DFT results

According to r2SCAN, Na3SrNb4O12 in R-3c has a net magnetic moment μ of 0.00 μB per atom. According to r2SCAN, a H interstitial in B1 aluminium nitride has a H binding energy (one added atom) of -5.11 eV, a volume change on inserting one H atom of 4.1 Å³ and a total magnetic moment of the cell with one extra H atom relative to the pristine cell of 1 μ_B. According to r2SCAN, Ba2HfRuSiO3 in P4/nmm has a bulk modulus B$_0$ of 94 GPa. According to RPBE, a (100)-oriented surface of CoTeSe in No. 198 (slab: large) has a RPBE adsorption energy of COOH of -0.13 eV, a RPBE adsorption energy of HCOO of -0.46 eV and a COOH adsorption energy minus HCOO adsorption energy using the RPBE functional of 0.33 eV. According to HSE06, BiGaTeO$_6$ in No. 163 has an E$_f$ of -1.34 eV atom⁻¹. At the r2SCAN level, zinc silicon diphosphide (ZnSiP$_2$) in No. 115 shows an optical dielectric constant calculated with r2SCAN of 9.39. Experimentally, ZnSiP2 (I-42d) has an electronic permittivity of 9.26 (in the basal plane, 300 K, infrared reflectivity). At the r2SCAN level, Ba$_3$PbSn$_4$O$_{12}$ in No. 99 shows an optical dielectric constant calculated with r2SCAN of 4.55. According to r2SCAN, W$_3$Ni$_4$Pt$_2$ in No. 11 has an E$_f$ of -0.11 eV atom⁻¹. According to r2SCAN, Rh$_2$Mo$_3$O$_{12}$ in No. 148 has a calculated energy gap of 1.73 eV. According to r2SCAN, Y$_8$O$_{10}$(O$_2$)F$_2$ in No. 2 has a bulk modulus B$_0$ of 141 GPa. At the HSE06 level, GaAlS$_3$ in No. 160 shows a calculated energy gap of 3.27 eV. At the r2SCAN+U+rVV10 level, a (0001)-oriented surface of Cr$_3$Ge$_2$O$_7$Cl$_3$ in No. 160 shows a surface energy of 0.11 J m⁻².